compound, symmetry, case, theory, result
Ag₂Al₂STe₃, Pc, "P1-ordered, unlike-pair fraction 42%", HSE06, energy relative to the C2 order 7.006 meV/atom
CdHfN₂, I4₁/amd, at the lattice parameters of MgHfN₂, r²SCAN, theoretical band gap 0.88 eV